Computed values

r2SCAN+rVV10 predicts that monoclinic Pd5Te in C2/m, #12 (remark: doubtful: it includes the strain energy of another functional's geometry) has a ΔHf of -0.22 eV/atom.

hybrid DFT (HSE06) predicts that monoclinic Bi3Sb3Te8 in C2/m, #12 has a ΔHf of -0.11 eV/atom.

hybrid DFT (HSE06) predicts that monoclinic CaAuGa in C2/m, #12 (remark: doubtful: it includes the strain energy of another functional's geometry) has a ΔHf of -0.67 eV/atom.

MACE-MPA-0 (machine-learned potential) gives monoclinic Y4Ru4Ga in C2/m, #12 a ΔHf of -0.38 eV/atom.

r2SCAN+SOC gives tetragonal MoWB in P4/mbm, #127 (remark: doubtful: it includes the strain energy of another functional's geometry) a ΔHf of -0.30 eV/atom.

BEEF-vdW predicts that tetragonal TiMoCo6Al4 in I4/mmm, #139 (remark: doubtful: it includes the strain energy of another functional's geometry) has a ΔHf of -0.42 eV/atom.

DFT (r2SCAN) gives orthorhombic Ag2SnSe3 in Fdd2, #43 (remark: doubtful: it includes the strain energy of another functional's geometry) a ΔHf of -0.28 eV/atom.

hybrid DFT (HSE06) predicts that monoclinic K2Cd2F2Br3Cl in Pm, #6 has a ΔHf of -1.82 eV/atom.

DFT (PBEsol) gives monoclinic Sr2PbSnO6 in P21/c, #14 a ΔHf of -2.06 eV/atom.

MACE-MPA-0 (machine-learned potential) predicts that LaLuO3 in C2/m has a ΔHf of -3.63 eV/atom.

WC gives tetragonal ScTe4 in P4/mcc, #124 (remark: doubtful: it includes the strain energy of another functional's geometry) a ΔHf of -0.57 eV/atom.

DFT-LDA predicts that Pb2SeTe in R3m has a ΔHf of -0.38 eV/atom.

r2SCAN+SOC gives Cs5AuAs2 in R-3m (remark: doubtful: it includes the strain energy of another functional's geometry) a ΔHf of -0.55 eV/atom.

rVV10 predicts that a 2D sheet of monoclinic TiSnTaS6 in Cm, #8 (1 layer) has a ΔHf of -0.92 eV/atom.

SevenNet-0 (machine-learned potential) gives monoclinic Hf3VCo4Si4 in Pm, #6 a ΔHf of -0.81 eV/atom.

DFT-LDA gives cubic Sc2Ir in Fd-3m, #227 (remark: doubtful: it includes the strain energy of another functional's geometry) a ΔHf of -0.76 eV/atom.

PET-OMAD-S (machine-learned potential) predicts that hexagonal Zr5Al in P-62m, #189 has a ΔHf of -0.15 eV/atom.

hybrid DFT (HSE06) gives orthorhombic La2Ni2Au in Cmmm, #65 a ΔHf of -0.52 eV/atom.

MS0 predicts that a 2D sheet of monoclinic RhMnSe4 in P2/m, #10 (1 layer) (remark: doubtful: it includes the strain energy of another functional's geometry) has a ΔHf of -0.49 eV/atom.

hybrid DFT (HSE06) predicts that tetragonal SrNi4In2 in I4/mcm, #140 (remark: doubtful: it includes the strain energy of another functional's geometry) has a ΔHf of -0.16 eV/atom.

DFT (PBEsol) predicts that Y2Au2Hg3 in C2/m has a ΔHf of -0.59 eV/atom.

hybrid DFT (HSE06) gives HfTiGe in I4/mmm (remark: doubtful: it includes the strain energy of another functional's geometry) a ΔHf of -0.72 eV/atom.

PET-MAD-S 1.6+D3(BJ) (machine-learned potential) gives cubic Ba2AuP in Fm-3m, #225 a ΔHf of -1.09 eV/atom.

DFT (r2SCAN) predicts that tetragonal ordered In0.4Ga0.6P in I-4m2, #119 has a ΔHf of -0.44 eV/atom.

DFT (r2SCAN) predicts that tetragonal Ga2S5 in I4/m, #87 has a ΔHf of -0.43 eV/atom.

HSE06+D3(BJ) predicts that a 2D sheet of rhombohedral Sc2PTe2 in R-3m, #166 (1 layer) (remark: doubtful: it includes the strain energy of another functional's geometry) has a ΔHf of -1.22 eV/atom.

rVV10 gives a sheet of WMoS2Te2 in P2/m (1 layer) a ΔHf of -0.34 eV/atom.

rSCAN gives orthorhombic ScFe2SiC in Cmcm, #63 (remark: doubtful: it includes the strain energy of another functional's geometry) a ΔHf of -0.39 eV/atom.

rMS-RPBEl gives trigonal GeSeTe in P3m1, #156 (remark: doubtful: it includes the strain energy of another functional's geometry) a ΔHf of 0.03 eV/atom.

hybrid DFT (HSE06) gives tetragonal Fe5Ir4 in I4/mmm, #139 (remark: not the ground state) a ΔHf of -0.11 eV/atom.

r2SCAN+SOC gives Y2ZrAs3 in I4/mmm (remark: doubtful: it includes the strain energy of another functional's geometry) a ΔHf of -1.63 eV/atom.

DFT (r2SCAN) gives hexagonal BaAuO2 in P63/mmc, #194 a ΔHf of -1.48 eV/atom.